Computed values

formula  case  theory  remark  result
bare Ag(111)  ordered monolayer of the alcohol C10H5F17O (R-OH → RO* + ½ H2, R = 1H,1H,2H,2H-perfluorodecyl), 3.47 molecules per nm², 1 per cell  optB88-vdW on rev-vdW-DF2 geometries  this kind of calculation missed its lab check; such changes were mostly too negative; noisy by about 0.05 eV  coating-induced work function change 1.29 eV
bare Rh(111)  ordered monolayer of the phosphonic acid C10H6F17O3P (R-PO(OH)2 → RPO3H* + ½ H2, R = 1H,1H,2H,2H-perfluorodecyl), 2.3 molecules per nm², 1 per cell  r²SCAN+rVV10 on rev-vdW-DF2 geometries  this kind of calculation missed its lab check; such changes were mostly too negative  coating-induced work function change -0.47 eV
clean rutile TiO$_{2}$(110) slab  ordered monolayer of the thiol C12H23F3S (R-SH → RS* + H*, R = 12,12,12-trifluorododecyl, H* on a surface anion), 2.61 molecules per nm², 1 per cell  BEEF-vdW on rev-vdW-DF2 geometries  this kind of calculation missed its lab check; sensitive to the slab's thickness; such changes were mostly too negative  coating-induced vacuum level shift without band bending -0.27 eV
clean Pt(111)  ordered monolayer of the sulfonic acid C6H6O3S (R-SO3H → RSO3* + ½ H2, R = phenyl), 5 molecules per nm², 2 per cell  r²SCAN+rVV10 on rev-vdW-DF2 geometries  this kind of calculation missed its lab check; such changes were mostly too negative; includes a rearrangement of the surface  coating-induced work function change -2.96 eV
bare GaN(10-10)  ordered monolayer of the phosphonic acid C2H7O3P (R-PO(OH)2 → RPO3H* + H*, R = ethyl, H* on a surface anion), 2.43 molecules per nm², 2 per cell  r²SCAN+rVV10 on rev-vdW-DF2 geometries  this kind of calculation missed its lab check; such changes were mostly too negative; protons moved, so the layer isn't quite the equation's product  coating-induced vacuum level shift without band bending 0.57 eV
clean (10-10) facet of AlN  ordered monolayer of the thiol C4H10S (R-SH → RS* + H*, R = butyl, H* on a surface anion), 4.32 molecules per nm², 2 per cell  BEEF-vdW on rev-vdW-DF2 geometries  this kind of calculation missed its lab check; such changes were mostly too negative  coating-induced vacuum level shift without band bending -0.24 eV
4H-SiC(0001), with one OH on each top Si atom  ordered monolayer of the silanetriol C12H12O3Si (O-H* + R-Si(OH)3 → O-Si(OH)2R* + H2O, R = biphenyl-4-yl), 3.49 molecules per nm², 2 per cell  r²SCAN+rVV10 on rev-vdW-DF2 geometries  this kind of calculation missed its lab check; on the hexagonally stacked one of this polytype's two terraces; such changes were mostly too negative; the silanes aren't cross-linked; the uncoated slab has two close forms, which differ in work function  coating-induced vacuum level shift without band bending -0.67 eV
clean monoclinic ZrO$_{2}$(001)  ordered monolayer of the alcohol C4H10O (R-OH → RO* + H*, R = butyl, H* on a surface anion), 2.48 molecules per nm², 2 per cell  r²SCAN+rVV10 on rev-vdW-DF2 geometries  this kind of calculation missed its lab check; such changes were mostly too negative; the surface may rebuild to a lower form  coating-induced vacuum level shift without band bending -0.97 eV
clean Cu(100)  ordered monolayer of the alcohol C12H26O (R-OH → RO* + ½ H2, R = dodecyl), 5.26 molecules per nm², 2 per cell  BEEF-vdW on rev-vdW-DF2 geometries  this kind of calculation missed its lab check; such changes were mostly too negative  coating-induced work function change -1.06 eV
clean (110) facet of NiAl  ordered monolayer of the phosphonic acid C4H11O3P (R-PO(OH)2 → RPO3H* + ½ H2, R = butyl), 4.33 molecules per nm², 1 per cell  optB88-vdW on rev-vdW-DF2 geometries  this kind of calculation missed its lab check; such changes were mostly too negative; noisy by about 0.05 eV  coating-induced work function change -1.89 eV
clean Al(111)  ordered monolayer of the thiol C18H38S (R-SH → RS* + ½ H2, R = octadecyl), 4.84 molecules per nm², 1 per cell  optB88-vdW on rev-vdW-DF2 geometries  this kind of calculation missed its lab check; such changes were mostly too negative; noisy by about 0.05 eV; a thicker slab binds a little more weakly  coating-induced work function change -0.78 eV
clean Ni(111)  ordered monolayer of the carboxylic acid C7HF5O2 (R-COOH → RCOO* + ½ H2, R = pentafluorophenyl), 2.75 molecules per nm², 1 per cell  rev-vdW-DF2  this kind of calculation missed its lab check; such changes were mostly too negative  coating-induced work function change 0.16 eV
clean (111) facet of Cu$_{2}$O  ordered monolayer of the carboxylic acid C12H24O3 (R-COOH → RCOO* + H*, R = 11-hydroxyundecyl, H* on a surface anion), 4.84 molecules per nm², 3 per cell  BEEF-vdW on rev-vdW-DF2 geometries  this kind of calculation missed its lab check; such changes were mostly too negative; a non-stoichiometric surface may be more stable; not every molecule is bonded to the surface; protons moved, so the layer isn't quite the equation's product; includes a rearrangement of the surface  coating-induced vacuum level shift without band bending -1.77 eV
clean Au(111)  ordered monolayer of the sulfonic acid C6H6O3S (R-SO3H → RSO3* + ½ H2, R = phenyl), 4.58 molecules per nm², 2 per cell  rev-vdW-DF2  this kind of calculation missed its lab check; such changes were mostly too negative; without the herringbone reconstruction  coating-induced work function change -1.65 eV
clean (100) facet of TiN  ordered monolayer of the carboxylic acid C12H22O2 (R-COOH → RCOO* + ½ H2, R = undec-10-enyl), 3.74 molecules per nm², 1 per cell  BEEF-vdW on rev-vdW-DF2 geometries  this kind of calculation missed its lab check; such changes were mostly too negative  coating-induced work function change 0.55 eV
hydroxylated wurtzite ZnO(0001), with 5.6 bridging OH per nm²  ordered monolayer of the aminosilane C8H21NSi (O-H* + R-SiMe2(NMe2) → O-SiMe2R* + HNMe2, R = butyl), 2.22 molecules per nm², 2 per cell  r²SCAN+rVV10 on rev-vdW-DF2 geometries  this kind of calculation missed its lab check; the polar slab has an unscreened field; such changes were mostly too negative  coating-induced vacuum level shift without band bending 0.72 eV